Simulation summary

r2SCAN meta-GGA predicts that P diffusion along the coincidence interface of Ru(0001) with Si-terminated 3C-SiC(111) (commensurate 4:3 interface supercell, rotated 30°, SiC strained 1.4%/1.4%) (remark: this method missed its lab check; an idealized interface) has an activation energy for migration of the P–vacancy pair on Ru sites along [2-1-10] of 1.07 eV, an activation energy for migration of the P–vacancy pair on Ru sites along [01-10] of 1.07 eV, an Em of the P interstitial/interstitialcy along [2-1-10] of 0.88 eV and an Em of the P interstitial/interstitialcy along [01-10] of 0.88 eV.